Computed values

Crystal	Space group	Functional	Remark	Result
Hf2Pt3Ni3	Pmmm	r2SCAN	doubtful: the average over energy may be far from the value at the Fermi level itself, and can even change the other way	D(E) averaged from about 0.4 eV below to about 0.4 eV above EF 0.216 states/eV per atom
RuFeIrSi	F-43m	r2SCAN	-	lattice parameter along the a axis 5.911 Å; ρ 12.13 g cm⁻³; average nearest-neighbor distance 2.559 Å; closest atom–atom distance 2.559 Å